{"compound": "trigonal BaSb2Sn2", "space_group": "P-3m1, trigonal", "method": "r2SCAN+rVV10", "net magnetic moment μ [Bohr magnetons per atom]": 0.00}
{"compound": "monoclinic B2O13Si5", "space_group": "C2, monoclinic", "method": "r2SCAN+rVV10", "net magnetic moment μ [Bohr magnetons per atom]": 0.00}
{"compound": "triclinic F5Hg2NbO", "space_group": "P1, triclinic", "method": "r2SCAN+D4", "net magnetic moment μ [Bohr magnetons per atom]": 0.00}
{"compound": "ScAlO3", "space_group": "P63/mmc", "method": "r2SCAN meta-GGA", "net magnetic moment μ [Bohr magnetons per atom]": 0.00}
{"compound": "rhombohedral KNaO3Te", "space_group": "R3, rhombohedral", "method": "r2SCAN+rVV10", "net magnetic moment μ [Bohr magnetons per atom]": 0.00}
{"compound": "monoclinic Ag3S2Tl", "space_group": "C2/m, monoclinic", "method": "r2SCAN meta-GGA", "net magnetic moment μ [Bohr magnetons per atom]": 0.00}
{"compound": "BaBe2Sb2", "space_group": "P-3m1", "method": "r2SCAN+rVV10", "net magnetic moment μ [Bohr magnetons per atom]": 0.00}
{"compound": "trigonal Ag3O", "space_group": "P-3m1, trigonal", "method": "r2SCAN meta-GGA", "remark": "the magnetic order is undecided", "net magnetic moment μ [Bohr magnetons per atom]": 0.08}
{"compound": "CaZnGa", "space_group": "P63/mmc", "method": "DFT (PBEsol)", "net magnetic moment μ [Bohr magnetons per atom]": 0.00}
{"compound": "tetragonal CuSn2Zr", "space_group": "P4/nmm, tetragonal", "method": "r2SCAN meta-GGA", "net magnetic moment μ [Bohr magnetons per atom]": 0.00}
{"compound": "Sr2RhSbO6", "space_group": "R-3", "method": "r2SCAN meta-GGA", "net magnetic moment μ [Bohr magnetons per atom]": 0.00}
{"compound": "Pd3Ga", "space_group": "I4/mmm", "method": "r2SCAN meta-GGA", "net magnetic moment μ [Bohr magnetons per atom]": 0.00}
{"compound": "trigonal CuLaSb2Zn", "space_group": "P3m1, trigonal", "method": "r2SCAN meta-GGA", "net magnetic moment μ [Bohr magnetons per atom]": 0.00}
{"compound": "Zr3TcOs2", "space_group": "P-3m1", "method": "r2SCAN meta-GGA", "net magnetic moment μ [Bohr magnetons per atom]": 0.00}
{"compound": "Tl6O2Se", "space_group": "P31m", "method": "r2SCAN+rVV10", "net magnetic moment μ [Bohr magnetons per atom]": 0.00}
{"compound": "tetragonal SeSnTh", "space_group": "I4/mmm, tetragonal", "method": "DFT (PBEsol)", "net magnetic moment μ [Bohr magnetons per atom]": 0.00}
{"compound": "Li3CoF5", "space_group": "P-1", "method": "r2SCAN+U", "remark": "the magnetic order is undecided", "net magnetic moment μ [Bohr magnetons per atom]": 0.33}
{"compound": "orthorhombic HoMgO3", "space_group": "Pnma, orthorhombic", "method": "r2SCAN meta-GGA", "remark": "4f moments left out", "net magnetic moment μ [Bohr magnetons per atom]": 0.20}
{"compound": "triclinic BNaO6Si2", "space_group": "P1, triclinic", "method": "r2SCAN meta-GGA", "net magnetic moment μ [Bohr magnetons per atom]": 0.00}
{"compound": "tetragonal BeCN2", "space_group": "I-4m2, tetragonal", "method": "HSE06 hybrid DFT", "net magnetic moment μ [Bohr magnetons per atom]": 0.00}
{"compound": "orthorhombic Br2CaINa", "space_group": "Cmcm, orthorhombic", "method": "r2SCAN meta-GGA", "net magnetic moment μ [Bohr magnetons per atom]": 0.00}
{"compound": "trigonal As2Ge2S2Se3", "space_group": "P-3m1, trigonal", "method": "vdW-DF-cx", "net magnetic moment μ [Bohr magnetons per atom]": 0.00}
{"compound": "orthorhombic CN", "space_group": "Pnnm, orthorhombic", "method": "r2SCAN meta-GGA", "net magnetic moment μ [Bohr magnetons per atom]": 0.00}
{"compound": "orthorhombic HfPbSe3", "space_group": "Cmcm, orthorhombic", "method": "r2SCAN meta-GGA", "net magnetic moment μ [Bohr magnetons per atom]": 0.00}
{"compound": "anti-Ruddlesden–Popper Ca4As2O", "space_group": "I4/mmm", "method": "r2SCAN meta-GGA", "net magnetic moment μ [Bohr magnetons per atom]": 0.00}
{"compound": "LiBe2F5", "space_group": "C2221", "method": "r2SCAN+rVV10", "net magnetic moment μ [Bohr magnetons per atom]": 0.00}
{"compound": "tetragonal CaIr2Li2", "space_group": "I4/mmm, tetragonal", "method": "r2SCAN meta-GGA", "net magnetic moment μ [Bohr magnetons per atom]": 0.29}
{"compound": "tetragonal BaPd2Zn2", "space_group": "I4/mmm, tetragonal", "method": "r2SCAN meta-GGA", "net magnetic moment μ [Bohr magnetons per atom]": 0.00}
{"compound": "tetragonal Ca2Na2O10Ta3", "space_group": "I4/mmm, tetragonal", "method": "r2SCAN+rVV10", "net magnetic moment μ [Bohr magnetons per atom]": 0.00}
{"compound": "orthorhombic BCTh", "space_group": "Cmcm, orthorhombic", "method": "r2SCAN+rVV10", "net magnetic moment μ [Bohr magnetons per atom]": 0.00}
{"compound": "tetragonal AuBaLiSb2", "space_group": "P4/nmm, tetragonal", "method": "DFT (PBE)", "net magnetic moment μ [Bohr magnetons per atom]": 0.00}
{"compound": "CsBiP2Se6", "space_group": "Pc", "method": "r2SCAN meta-GGA", "net magnetic moment μ [Bohr magnetons per atom]": 0.00}